harmonic transition-state theory on optB88-vdW//rev-vdW-DF2 predicts that the reaction AlH3Cl* → AlH2Cl* + H* on Mo(110) (remark: the same calculation in rev-vdW-DF2 missed its lab check on barriers; a bond is so stretched that an adsorbate may be little more than its pieces; the path may not begin at the reactant's pose; no saddle was found on the path) has a log10 of the forward rate constant in s⁻¹ at 200 °C of 12.0, a log10 of the forward rate constant in s⁻¹ at 300 °C of 12.1 and a log10 of the forward rate constant in s⁻¹ at 400 °C of 12.2. LAK ΔSCF on r2SCAN geometries gives a W atom (bonded to 2 O at 2.18 to 2.26 Å and 10 W at 2.65 to 3.21 Å; 3.6 Å from the defect's centre; in the electrode's outer plane) at F on O's site (1.8 Å into the amorphous Al2O3 from the electrode's outer plane) in a stack of amorphous Al2O3 sandwiched between W(110) electrodes with 6.2 additional O atoms/nm² (remark: atoms' shifts narrowly missed their lab check; one small model of the interface; the stack has a lower, rebuilt form; includes a wider rearrangement of the stack; atoms move off their sites) a Fermi-level-referenced W 4f7/2 binding energy (calibrated with one measured line) of 31.25 eV and a W 4f core-level shift (CLS) referenced to the mean binding energy within the electrode in the absence of the defect of 0.06 eV. r2SCAN on r2SCAN+rVV10 geometries predicts that a surface Ga atom (bonded to 3 O, and to N of the adsorbate; 0.9 Å below the adsorbate-free surface's top heavy atom) beside reacted Hf(NEtMe)4 (turned into C12H33HfN4 (with H from the slab, on Ga and O)) on amorphous InGaZnO4 with 6.9 OH groups/nm² (adsorption density 0.43 nm⁻²) (remark: one small patch, and a learned potential made the glass; the surface is metastable, as it has a lower form; other products may be lower) has a ground-state Bader charge of Ga of 1.83 e and a Bader charge on Ga in the core-hole state, including the charge of the hole of 2.19 e. r2SCAN-D4//ωB97X-D3(BJ) gives the gas-phase dissociative electron attachment e⁻ + Ti(CH2tBu)Cl3 → TiCl3⁻ + CH2tBu (remark: not checked against measurements) a minimum energy thermochemically required for the reaction at 0 K of 0.36 eV. HISS predicts that interstitial Ru in diamond cubic Si (space group Fd-3m) (net spin 1 μB at charge +1 and 2 μB at charge 0) (remark: this method missed its lab check) has a donor level (+/0) above Ev of 0.20 eV and a donor level (+/0) below Ec of 1.23 eV. As measured, Si (Fd-3m) has a defect level above the valence band of 0.26 eV (single crystal, for Ru, donor, interstitial, DLTS). HSE06 hybrid DFT gives Hg on Si's site in α-quartz SiO2 (space group P3221) (charge +1, spin 3/2, about C1 symmetry, nucleus: O with 1 Si at 1.62 Å and 1 Hg at 1.93 Å, 2.97 Å from the atom with the most spin) (remark: a lower, rearranged state exists; the ground state is unsure) a ¹⁷O isotropic hyperfine coupling constant of -5.52 MHz, an anisotropic ¹⁷O hyperfine coupling constant b (A∥ = a + 2b) of -6.32 MHz, a ¹⁷O quadrupole coupling constant of -6.60 MHz, an electric field gradient asymmetry parameter of 0.20, a Voronoi spin population of the atom of 0.120 electrons and a s-orbital spin population in the atom's PAW sphere of 0.003 electrons. HSE06 on r2SCAN geometries gives an In atom (neighbours O at 2.14, 2.14, 2.16, 2.21, 2.22 and 2.25 Å; nearest metal In at 2.99 Å; 2.77 Å from the defect) at an O vacancy with one H 3.9 Å away (charge 0; as H on metal; the missing O was bonded to 1 In and 2 Ga; the metals nearest to the vacant site are Ga at 1.4 Å, In at 2.2 Å, In at 2.5 Å, In at 2.6 Å and In at 3.6 Å) in amorphous InGaO_x (In/Ga = 3/1) (remark: a learned potential made the glass; this form is never the stable one in HSE06) a s-orbital spin population in the atom's PAW sphere of 0.002 electrons, a np↑ − np↓ within the atomic PAW sphere of 0.002 electrons and a d spin density integrated over the atom's PAW sphere of 0.001 electrons. r2SCAN-D4/SMD//B3LYP-D4 predicts that the aqueous cleavage of the Si-O bond of Si(OSi(OH)3)2(OH)-OSi(OH)3 (a cluster model of SiO2) by H3PO4 (3 further explicit waters, etchant at 1 mol/L, associative path) (remark: this method missed its lab check) has a Gibbs energy change ΔG for forming the prereaction complex from the separated reactants at 25 °C of -10.7 kJ mol⁻¹, a ΔG‡(TS1) vs. separated reactants (Si–O formation, 25 °C) of 58.4 kJ mol⁻¹, a Gibbs free energy of the first intermediate (adduct) relative to the separated reactants at 25 °C of 51.5 kJ mol⁻¹, a G_rel of the 2nd TS (H transfer, 25 °C, reference: reactants at infinite separation) of 54.2 kJ mol⁻¹, a Gibbs free energy change from the separated reactants to the second intermediate, an adduct, at 25 °C of 50.8 kJ mol⁻¹ and a ΔG‡ for Si-O bond cleavage via TS3 measured from the separated reactants at 25 °C of 53.5 kJ mol⁻¹. r2SCAN with semicore states predicts that an O atom (bonded to 2 In and 2 Zn at 1.98 to 2.16 Å) in amorphous InZnO_x (In/Zn = 1/5) (defect-free quenched configuration #6) (remark: such values missed their lab check; a learned potential made the glass) has a ¹⁷O QCC (C_Q) of 4.47 MHz. r2SCAN on HSE06 geometries gives the Ca-H pair (Ca(Al)–H(i)) in α-alumina (space group R-3c) (charge +1, spin 1/2, about C1 symmetry, nucleus: O with 4 Al at 1.87 to 2.24 Å and 1 O at 2.10 Å, with the most spin) a ¹⁷O quadrupole coupling constant of -8.07 MHz and a Voronoi spin population of the atom of 0.500 electrons. r2SCAN+rVV10 predicts that ZrCl4 adsorbed on β-Si3N4(0001) with 6.0 Cl and 6.0 NH per nm² (coverage 0.67 per nm², intact) has an E_def(surface) of 0.00 eV, an adsorbate preparation energy of 0.00 eV, an interaction energy of the deformed adsorbate and surface of -0.34 eV, an E_ads,nl (nonlocal dispersion part of the adsorption energy) of -0.25 eV, a change in zero-point energy upon adsorption of 0.01 eV and a maximum harmonic frequency of the adsorbate of 424 cm-1. r2SCAN+rVV10 gives a c-HfO2 (111) slab in vacuum (Fm-3m, 5 cation layers) (2 × (O → 2 F) per face per cell, cell area 44 Å²) (remark: not checked against measurements; the film left that phase as it relaxed, and what it became depends on the search) a mean bond length of surface oxygen with 4 cation neighbours of 2.23 angstrom and a Bader partial charge averaged over surface oxygen atoms bridging 4 cations of -1.35 e.